Simulation summary

A neutral Al vacancy defect (VAl) (12-fold site) in RhCu2Al4 (Cmmm) (42-atom simulation cell) was studied in vdW-DF, where its DOS near EF (about ±0.4 eV) equals 0.262 states/eV per atom. A neutral Al vacancy in MgAg6Al (P4/mmm) (32-atom cell) was studied in HSE06, where its DOS near EF (about ±0.4 eV) equals 0.251 states/eV per atom. A Cd dopant on a Mg site (CdMg) (site 2 of 3) in Ba2Mg4InGa3 (P-4m2) (1/16 substitution) was studied in HSE06, where its DOS near EF (about ±0.4 eV) equals 0.514 states/eV per atom. Zn substituting for Mn in MgMnPt2 (P4/mmm) (1 in 8) was studied in PBEsol (remark: not the ground state), where its DOS near EF (about ±0.4 eV) equals 0.344 states/eV per atom, its spin polarization ratio near the Fermi energy equals -3.44 %, its cell spin magnetic moment equals 31.71 μ_B and its highest spin moment of any atom equals 3.941 μ_B. Within PBEsol, a neutral Ca antisite on the La site (CaLa) (site 1 of 4) in CaLa9Y2 (P4/mmm) (24-atom simulation cell) is found to have a DOS near EF (about ±0.4 eV) of 1.438 states/eV per atom. Within HISS, a Ru dopant on an Ir site (RuIr) in IrNi2Ge (P4/mmm) (1/8 substitution) is found to have a DOS near EF (about ±0.4 eV) of 0.381 states/eV per atom. An Al dopant on a Fe site (AlFe) in Fe2Si3 (P-3m1) (1/18 substitution) was studied in TM, where its DOS near EF (about ±0.4 eV) equals 0.531 states/eV per atom. A Zn dopant on a Si site (ZnSi) (next to 2 Si and 6 Zr) in ZrSi2 (C2/c) (1/20 substitution) was studied in LDA, where its DOS near EF (about ±0.4 eV) equals 0.219 states/eV per atom. A Lu dopant on a Sc site (LuSc) in ScZr3Co8 (R3m) (1/4 substitution) was studied in HSEsol, where its DOS near EF (about ±0.4 eV) equals 0.757 states/eV per atom. A neutral Zr antisite on the Al site (ZrAl) in Zr6Al2P (P31m) (54-atom simulation cell) was studied in LDA, where its DOS near EF (about ±0.4 eV) equals 0.953 states/eV per atom. Sc7Co2S2 (Imm2) was studied in r²SCAN, where its DOS near EF (about ±0.4 eV) equals 0.733 states/eV per atom. Within AM05+SOC, a neutral Li-on-U antisite in Li2UN2 (P-3m1) (30-atom cell) is found to have a DOS near EF (about ±0.4 eV) of 0.622 states/eV per atom, a cell spin magnetic moment of 4.049 μ_B, a highest spin moment of any atom of 1.234 μ_B and a largest orbital moment magnitude on any atom of 1.420 μ_B. Mn3Ge (I4/mmm) was studied in optPBE-vdW, where its DOS near EF (about ±0.4 eV) equals 0.723 states/eV per atom, its spin polarization ratio near the Fermi energy equals -37.58 % and its highest spin moment of any atom equals 2.593 μ_B. In experiments on it, the ordered moment is 1.9 μB (D0_22, for Mn, 298 K, composition Mn3.4Ge, site II). Within HSE06, a Sb dopant on a Pd site (SbPd) (site 2 of 2) in TiAl3-type Pd3In (6.67% Sb substitution) is found to have a DOS near EF (about ±0.4 eV) of 0.291 states/eV per atom. A neutral V-on-Pt antisite (12-fold site) in V2FePt6 (P-62m) (27-atom cell) was studied in PBEsol (remark: not the ground state; doubtful), where its DOS near EF (about ±0.4 eV) equals 0.929 states/eV per atom, its spin polarization ratio near the Fermi energy equals -6.09 %, its cell spin magnetic moment equals 6.032 μ_B and its highest spin moment of any atom equals 2.808 μ_B. Li substituting for Zn in Ni3ZnC (Pm-3m) (1 in 8) was studied in HSE06, where its DOS near EF (about ±0.4 eV) equals 0.425 states/eV per atom. A neutral Sc-on-Sn antisite in MgSc2Sn (P4/mmm) (32-atom cell) was studied in HSE12s, where its DOS near EF (about ±0.4 eV) equals 0.794 states/eV per atom. A neutral Rh-on-Ir antisite in IrRh3 (Pmmm) (32-atom cell) was studied in HSE06, where its DOS near EF (about ±0.4 eV) equals 0.901 states/eV per atom. Within PBEsol, HfZr5N6 (P-62m) is found to have a DOS near EF (about ±0.4 eV) of 0.584 states/eV per atom and an E_mix (ref. ZrN and HfN, both P-62m) of 11.60 meV/atom. S substituting for P in rock-salt YP (Fm-3m) (1 in 16) was studied in LDA, where its DOS near EF (about ±0.4 eV) equals 0.133 states/eV per atom. Within r²SCAN, Fe3Pt2Ni7 (P4/mmm) is found to have a DOS near EF (about ±0.4 eV) of 0.610 states/eV per atom, a spin polarization ratio near the Fermi energy of -59.22 % and a highest spin moment of any atom of 3.347 μ_B. Ga substituting for Zn (6-fold site) in Cu2ZnO4 (R3m) (1 in 4) was studied in HSE06 (remark: doubtful: the cell isn't fully relaxed), where its DOS near EF (about ±0.4 eV) equals 0.274 states/eV per atom. InHfZr4N4 (Cm) was studied in PBEsol, where its DOS near EF (about ±0.4 eV) equals 0.529 states/eV per atom and its E_mix (ref. InHf5N4 and InZr5N4, both C2/m) equals -4.964 meV/atom. A neutral Ti antisite on the Rh site (TiRh) (site 2 of 3) in ScTi4Rh5 (P4/mmm) (40-atom simulation cell) was studied in PBEsol, where its DOS near EF (about ±0.4 eV) equals 0.983 states/eV per atom.